Relaxed structures from a DFT study of an O vacancy holding one H in amorphous In-Al-Zn oxide (In:Al:Zn = 3:1:2)

They can include metastable forms and reference structures, such as a clean host or a free molecule. Learned potentials proposed many of the starting structures, and made any amorphous part.

A periodic cell (Al11HIn33O87Zn22, charge +1), relaxed in r2SCAN:
154
Lattice="12.5392 0 0 0 12.5392 0 0 0 12.5392" pbc="T T T"
Zn 2.068 10.363 0.121
O 3.877 11.071 0.075
Zn 9.726 0.526 0.241
O 0.661 3.82 0.165
O 4.069 4.05 0.335
O 10.178 4.035 0.398
O 5.881 0.983 0.895
O 11.544 1.097 0.943
Zn 1.303 7.445 0.885
O 7.914 10.304 0.907
O 12.36 6.222 1.037
Zn 12.375 11.8 1.008
Zn 4.055 0.111 1.167
O 2.665 1.482 1.158
In 10.336 7.077 1.205
O 8.226 7.399 1.265
Zn 6.887 11.946 1.449
O 6.261 4.99 1.509
O 4.589 8.206 1.534
Zn 6.434 2.813 1.575
In 6.526 8.965 1.658
O 8.681 0.215 1.786
O 11.104 8.866 1.844
In 9.777 10.521 1.804
Al 9.82 3.905 2.1
O 1.642 10.269 2.102
In 0.416 4.505 2.19
In 4.259 4.748 2.322
O 8.4 2.913 2.432
Zn 3.077 8.862 2.515
O 9.713 5.602 2.725
O 11.47 11.647 2.696
O 11.323 3.333 2.804
In 7.522 6.018 2.789
O 1.631 7.524 2.79
O 6.056 10.783 2.758
O 2.298 4.046 2.939
Zn 0.18 9.033 2.89
Al 8.475 1.3 3.135
In 11.659 1.317 3.093
O 5.022 2.901 3.108
O 3.651 12.307 3.145
In 2.957 1.921 3.223
Zn 1.715 11.614 3.501
O 6.87 7.91 3.579
O 0.998 0.901 3.817
O 4.099 6.136 3.821
O 9.009 10.56 3.791
Al 4.745 11.098 3.818
O 9.846 0.975 4.198
O 7.091 1.059 4.171
O 0.063 5.413 4.164
O 3.953 9.526 4.207
Zn 10.854 6.231 4.283
O 7.246 4.797 4.415
In 2.086 6.066 4.446
Zn 5.024 7.71 4.369
Zn 10.493 11.532 4.46
O 0.577 9.75 4.614
In 8.528 8.713 4.7
In 6.331 2.969 4.809
O 10.517 8.038 4.821
Zn 7.383 11.878 5.092
O 3.226 1.843 5.324
O 5.318 11.584 5.449
O 2.127 11.714 5.623
O 11.717 2.167 5.687
In 2.354 9.585 5.74
O 2.481 7.544 5.839
In 12.336 4.17 5.946
Zn 8.443 4.843 5.902
In 0.485 0.519 6.032
O 1.93 4.409 5.953
O 10.383 5.164 5.987
O 7.584 10.053 5.969
O 8.266 7.067 6.098
In 11.79 9.429 6.145
O 11.393 11.694 6.1
O 4.94 3.803 6.204
In 9.748 1.528 6.31
Al 3.237 3.301 6.29
In 3.752 0.127 6.423
O 8.078 2.905 6.399
O 5.42 7.803 6.361
In 5.72 9.896 6.832
O 8.337 12.536 6.825
In 10.198 7.08 7.048
O 12.246 7.433 7.034
Al 6.837 7.054 7.107
Zn 3.625 7.159 7.25
O 3.746 10.077 7.338
O 10.128 9.232 7.359
O 6.894 5.333 7.54
O 0.947 9.792 7.62
Al 5.334 4.553 7.76
In 8.813 10.666 7.773
O 5.009 0.664 7.938
H 0.784 10.703 7.903
O 1.136 0.91 7.973
O 3.19 2.694 7.959
O 12.21 3.895 8.039
Zn 6.808 0.063 8.215
O 4.05 5.613 8.222
Zn 7.599 2.981 8.306
O 10.267 1.843 8.425
O 6.783 10.64 8.52
O 7.05 7.719 8.679
In 1.289 2.849 8.929
O 5.721 3.306 8.941
Al 10.691 3.535 8.88
In 0.495 7.884 8.865
O 2.621 7.982 8.909
Al 4.492 2.03 8.957
O 9.862 6.692 9.041
Al 3.188 9.673 8.97
O 8.985 4.069 9.199
Zn 8.021 6.013 9.248
O 7.648 1.322 9.457
O 9.519 11.669 9.539
Al 9.373 0.882 9.631
O 2.683 11.225 9.677
In 0.908 12.327 9.825
Zn 6.549 9.076 9.906
In 2.91 5.892 9.983
O 11.603 8.815 10.088
O 4.581 9.509 10.07
O 0.86 6.279 10.185
O 2.555 3.858 10.296
Al 10.159 7.848 10.32
O 11.27 3.835 10.518
O 4.469 1.256 10.565
In 11.322 10.835 10.559
In 4.54 11.57 10.734
O 0.973 1.699 10.773
O 8.795 8.857 10.757
O 7.586 5.665 11.137
O 9.754 1.633 11.208
O 4.476 6.402 11.193
O 6.636 11.768 11.204
In 8.901 3.921 11.347
In 6.474 1.294 11.37
Zn 8.234 10.595 11.518
In 12.132 5.446 11.566
O 10.426 6.732 11.684
In 11.823 2.38 11.924
Zn 7.842 7.457 11.881
O 6.344 8.672 11.9
O 0.563 11.282 11.94
O 7.031 3.153 12.039
In 5.741 4.939 11.954
In 4.295 8.343 11.971
In 2.539 2.828 12.123
O 2.215 8.446 12.172
O 10.143 11.198 12.279

A periodic cell (Al11HIn33O87Zn22, charge +1), relaxed in HSE06:
154
Lattice="12.5392 0 0 0 12.5392 0 0 0 12.5392" pbc="T T T"
Zn 2.074 10.355 0.138
O 3.862 11.111 0.076
Zn 9.738 0.514 0.246
O 0.641 3.811 0.17
O 4.055 4.072 0.343
O 10.146 4.049 0.385
O 5.891 0.978 0.884
O 11.552 1.104 0.927
Zn 1.298 7.426 0.892
O 7.924 10.299 0.922
O 12.361 6.198 1.032
Zn 12.368 11.803 0.98
Zn 4.056 0.136 1.175
O 2.676 1.516 1.164
In 10.345 7.065 1.198
O 8.243 7.391 1.266
O 6.253 4.997 1.516
O 4.605 8.216 1.536
Zn 6.904 11.949 1.47
Zn 6.436 2.804 1.573
In 6.533 8.969 1.664
O 8.68 0.233 1.792
O 11.119 8.842 1.84
In 9.796 10.486 1.794
Al 9.822 3.906 2.087
O 1.649 10.268 2.121
In 0.408 4.497 2.195
In 4.255 4.737 2.33
O 8.404 2.919 2.428
Zn 3.078 8.85 2.518
O 9.723 5.599 2.717
O 6.033 10.782 2.74
O 11.464 11.652 2.67
O 11.322 3.317 2.777
In 7.534 6.018 2.775
O 1.627 7.516 2.795
O 2.289 4.038 2.922
Zn 0.191 9.037 2.906
Al 8.486 1.313 3.14
In 11.658 1.305 3.069
O 5.024 2.907 3.11
In 2.937 1.933 3.221
O 3.647 12.32 3.16
Zn 1.717 11.616 3.517
O 6.893 7.903 3.574
O 0.979 0.901 3.827
O 4.078 6.135 3.806
O 9.052 10.509 3.764
Al 4.731 11.09 3.806
O 9.859 0.984 4.197
O 7.104 1.095 4.182
O 0.067 5.391 4.172
O 3.948 9.523 4.209
Zn 10.857 6.218 4.294
O 7.266 4.806 4.403
Zn 5.039 7.691 4.363
Zn 10.493 11.534 4.44
In 2.077 6.075 4.452
O 0.58 9.741 4.64
In 8.537 8.717 4.718
In 6.335 3.001 4.799
O 10.516 8.021 4.842
Zn 7.348 11.93 5.137
O 3.218 1.871 5.309
O 5.306 11.58 5.435
O 2.133 11.721 5.646
O 11.711 2.168 5.719
In 2.358 9.584 5.748
O 2.482 7.543 5.838
Zn 8.45 4.854 5.906
O 7.576 10.079 5.944
In 0.467 0.51 6.048
In 12.336 4.161 5.965
O 1.922 4.412 5.95
O 10.396 5.173 6.007
O 8.267 7.074 6.116
O 11.405 11.677 6.08
O 4.937 3.809 6.194
In 11.797 9.427 6.165
In 9.743 1.548 6.309
Al 3.232 3.316 6.29
In 3.765 0.161 6.366
O 8.09 2.918 6.397
O 5.435 7.8 6.352
O 8.344 0.014 6.83
In 5.726 9.891 6.812
Al 6.836 7.049 7.114
In 10.198 7.094 7.056
O 12.233 7.457 7.078
Zn 3.629 7.184 7.259
O 10.098 9.247 7.315
O 3.763 10.006 7.336
O 6.888 5.33 7.54
O 0.957 9.791 7.623
Al 5.326 4.555 7.753
In 8.814 10.686 7.761
O 5.021 0.681 7.872
H 0.807 10.698 7.907
O 1.121 0.92 7.974
O 3.188 2.7 7.956
O 12.216 3.882 8.054
Zn 6.799 0.051 8.248
O 4.042 5.615 8.216
Zn 7.608 2.99 8.308
O 10.255 1.848 8.424
O 6.787 10.628 8.493
O 7.019 7.702 8.688
Al 4.507 2.018 8.92
In 1.293 2.835 8.936
O 5.72 3.302 8.918
Al 10.697 3.526 8.896
In 0.498 7.892 8.893
O 2.612 7.981 8.927
O 9.841 6.711 9.039
Al 3.193 9.666 8.973
O 8.994 4.065 9.226
Zn 8.011 6.019 9.263
O 7.646 1.325 9.461
O 9.517 11.675 9.522
Al 9.369 0.884 9.629
O 2.697 11.23 9.652
In 0.918 12.323 9.817
Zn 6.532 9.071 9.905
In 2.908 5.879 9.975
O 11.584 8.833 10.068
O 4.569 9.505 10.092
O 0.87 6.295 10.215
O 2.529 3.861 10.306
Al 10.154 7.857 10.32
O 4.5 1.224 10.513
O 11.289 3.828 10.523
In 11.331 10.851 10.544
In 4.53 11.558 10.745
O 0.976 1.691 10.77
O 8.782 8.849 10.76
O 9.755 1.628 11.206
O 7.574 5.654 11.151
O 4.465 6.382 11.193
O 6.632 11.764 11.18
In 6.463 1.282 11.362
In 8.873 3.904 11.353
Zn 8.234 10.587 11.532
In 12.128 5.439 11.561
O 10.451 6.75 11.681
In 11.829 2.367 11.904
Zn 7.842 7.454 11.89
O 6.338 8.663 11.91
O 0.574 11.261 11.936
O 7.005 3.145 12.023
In 5.734 4.941 11.972
In 4.303 8.311 11.98
In 2.516 2.865 12.144
O 2.243 8.438 12.211
O 10.149 11.189 12.274
